First-principles data

Task: estimate the PET-MAD-S 1.6 (machine-learned potential) result for HfTi3Si4 (Pmmm) (-3% uniaxial strain along [100]).
Answer: energy relative to the unstrained cell 7.826 meV/atom and uniaxial stress, positive in tension -5.698 GPa

Q: What does MACE-MPA-0 (machine-learned potential) give for tetragonal Al10Cu2NbTaTi2 (I4/mmm, no. 139)?
A: The shear modulus (Hill average) is 80.99 GPa, the Young's modulus (Hill average) is 204.4 GPa, the elastic constant C11 is 327.7 GPa, the elastic constant C12 is 21.10 GPa, the elastic constant C13 is 83.22 GPa and the elastic constant C33 is 259.1 GPa.